First-principles data

Formula & Space group & experimental value & Theory & HSE06 electronic dielectric constant \\
\hline
Li2MgGeO4 & P2/c & - & HSE06, on the structure from r2SCAN & 3.21 \\
SiOS & I212121 & - & HSE06, on the structure from r2SCAN & 3.31 \\
Na2Zn(N3)4 & C2/m & - & HSE06, on the structure from r2SCAN & 2.52 \\
MoSe2 & P31m & MoSe2 (2H, P63/mmc): electronic permittivity = 17.1 (in the basal plane, infrared reflectivity) & HSE06, on the structure from r2SCAN+rVV10 & 16.16 \\